According to HSE06, the H–Hf complex (Hᵢ–Hf_{Si}) in alpha-quartz silicon dioxide (charge 0, spin 1/2, about C1 symmetry, nucleus: O with 1 Si at 1.60 Å and 1 Hf at 1.93 Å, 2.43 Å from the atom with the most spin) (remark: this charge is never the stable one) has an oxygen-17 hyperfine interaction tensor eigenvalue closest to zero of -2.50 MHz, a ¹⁷O A-tensor eigenvalue of intermediate magnitude of -2.69 MHz, a ¹⁷O HFC principal value Aii (greatest in magnitude) of -23.5 MHz and a core-polarisation term of the isotropic ¹⁷O HFCC of 5.47 MHz.
At the HSE06 level, Ni on Hf's site in monoclinic HfO2 [P21/c] (charge -1, spin 1/2, about C1 symmetry, nucleus: O with 3 Hf at 2.09 to 2.20 Å and 1 Ni at 2.16 Å, 2.16 Å from the atom with the most spin) (remark: the ground state is unsure) shows an oxygen-17 hyperfine interaction tensor eigenvalue closest to zero of -35.1 MHz, a ¹⁷O A-tensor eigenvalue of intermediate magnitude of -35.2 MHz, a ¹⁷O HFC principal value Aii (greatest in magnitude) of -64.9 MHz and a core-polarisation term of the isotropic ¹⁷O HFCC of 7.17 MHz.